First-principles data

ZrO2(-111) (monoclinic, hydroxylated, bridging OH at 4.5 nm⁻²), N atom (bonded to 2 H and N, and to Zr of the surface) of intact adsorbed N2H4, surface concentration Γ = 0.75 nm⁻²
functional: HSE06 ΔSCF on r²SCAN+rVV10 geometries
remark: its lab check passed, but had no case like this
BE(N 1s) relative to E_vac of the surface prior to adsorption (single-line experimental calibration): 405.56 eV

β-Si3N4(0001) with 6.0 NH2 and 6.0 NH per nm², surface N atom (bonded to H and Si, and to Si of the adsorbate; accepting an H bond from N, donating an H bond to N; level with the adsorbate-free surface's top heavy atom) beside the adsorbed product of the step N-SiH(NMe2)2* + H → N-SiH(NMe2)(NMeCH2)* + H2 (earlier: SiH(NMe2)3 binds at N-H and loses NMe2 as HNMe2), coverage 0.67 per nm²
functional: r²SCAN ΔSCF on r²SCAN+rVV10 geometries
remark: its lab check passed, but had no case like this; the product may have lower forms
BE(N 1s) relative to E_vac of the surface prior to adsorption (single-line experimental calibration): 401.26 eV
ΔEB(N 1s) relative to the substrate line: 0.84 eV
N 1s core-level shift excluding final-state screening, relative to the same line of the substrate: 0.47 eV
N 1s final-state shift vs. the substrate line: 0.37 eV

clean (10-10) surface of GaN, surface N atom (bonded to H and 3 Ga; level with the adsorbate-free surface's top heavy atom) beside reacted H2O (split into OH (on Ga) and H (on N)), surface concentration Γ = 1.01 nm⁻²
functional: PBEsol ΔSCF on r²SCAN+rVV10 geometries
remark: its lab check passed, but had no case like this; other products may be lower
BE(N 1s) relative to E_vac of the surface prior to adsorption (single-line experimental calibration): 402.90 eV
ΔEB(N 1s) relative to the substrate line: 0.82 eV

Ru(0001) surface with a 1/4 ML p(2×2) oxygen adlayer in hcp hollow sites, N atom (bonded to C and Mo, and to 2 Ru of the surface) of intact adsorbed Mo(NtBu)2(NMe2)2, surface concentration Γ = 0.57 nm⁻²
functional: PBEsol ΔSCF on r²SCAN+rVV10 geometries
remark: its lab check passed, but had no case like this
N 1s core-level binding energy (CLBE, Fermi-level reference, aligned to one measured peak): 397.74 eV

bare Rh(111) surface, N atom (bonded to H, and to 3 Rh of the surface) of intact adsorbed NH, surface concentration Γ = 1.01 nm⁻²
functional: RPBE ΔSCF on r²SCAN+rVV10 geometries
N 1s core-level binding energy (CLBE, Fermi-level reference, aligned to one measured peak): 397.72 eV

AlN(10-10) with coadsorbed NH2 and H, one on each first-layer Al and N atom, respectively, surface N atom (bonded to 2 H and Al, and to Mo of the adsorbate; 0.1 Å above the adsorbate-free surface's top heavy atom) beside intact adsorbed MoO2Cl2, surface concentration Γ = 1.08 nm⁻²
functional: r²SCAN ΔSCF on r²SCAN+rVV10 geometries
remark: its lab check passed, but had no case like this
BE(N 1s) relative to E_vac of the surface prior to adsorption (single-line experimental calibration): 402.21 eV
ΔEB(N 1s) relative to the substrate line: 1.34 eV
N 1s core-level shift excluding final-state screening, relative to the same line of the substrate: 0.47 eV
N 1s final-state shift vs. the substrate line: 0.87 eV

hydroxylated wurtzite ZnO(10-10), with 3.0 terminal OH, 3.0 bridging OH and 3.0 H2O per nm², N atom (in C4H12NSi; bonded to 2 C and Si) of the adsorbed product of the step O-H* + SiH2(NEt2)2 → O-SiH2(NEt2)* + HNEt2, coverage 0.75 per nm²
functional: PBEsol ΔSCF on r²SCAN+rVV10 geometries
remark: its lab check passed, but had no case like this; the product may have lower forms
BE(N 1s) relative to E_vac of the surface prior to adsorption (single-line experimental calibration): 402.82 eV

(111) surface of TiN with a full NH overlayer where the next nitrogen layer would lie, surface N atom (bonded to H and 3 Ti, and to Al of the adsorbate; 0.2 Å above the adsorbate-free surface's top heavy atom) beside the adsorbed product of the step N-H* + AlMe3 → N-AlMe2* + CH4, surface concentration Γ = 1.08 nm⁻²
functional: PBEsol ΔSCF on r²SCAN+rVV10 geometries
remark: its lab check passed, but had no case like this; an idealized termination; the product may have lower forms
N 1s core-level binding energy (CLBE, Fermi-level reference, aligned to one measured peak): 397.24 eV
ΔEB(N 1s) relative to the substrate line: -0.20 eV